DFT results

HfTl2Se3(010) (P21/m), 7.9 Å film
functional: LDA
conduction band minimum below the vacuum level: 3.66 eV

Ga4Nb2Ti (I4/mmm)
functional: PBEsol
single-crystal elastic constant C33: 237.9 GPa
single-crystal elastic constant C44: 79.86 GPa
Poisson's ratio (Hill): 0.253
polycrystalline longitudinal elastic wave velocity vl: 5.818 km s⁻¹
polycrystalline shear wave velocity: 3.346 km s⁻¹
Debye temperature ΘD from the average sound velocity: 435.8 K

TiB2 (P-3m1)
functional: r²SCAN+rVV10
D(E) averaged from about 0.4 eV below to about 0.4 eV above EF: 0.129 states/eV per atom

Zn2Sr(10-10) (P63/mmc), 10.0 Å film
functional: PBEsol
D(E) averaged from about 0.2 eV below to about 0.2 eV above EF: 0.653 states/eV per atom